First-principles data

Task: estimate the HSE06 hybrid DFT result for Pd on Si's site in alpha-quartz SiO2 in P3221 (net spin 2 μB at charge 0 and 1 μB at charge -1, in a metastable form at charge -1) (remark: the spin is unsure; a lower state was found; from an extrapolated curve; such barriers missed their lab check, and real ones can be far lower).
Answer: classical hole-capture energy barrier from the crossing of the configuration-coordinate curves, initial charge -1 0.91 eV

Task: estimate the PBEsol on r2SCAN+rVV10 geometries result for a free-standing (101) slab of polar orthorhombic (Pca21) ZrO2 with 8 cation layers (polar axis: c, biaxial strain: +1.5%, adsorbates: none) (remark: not checked against measurements).
Answer: E_bulk(parent crystal, same strain) − E_bulk(monoclinic P21/c, unstrained) 73.5 meV per cation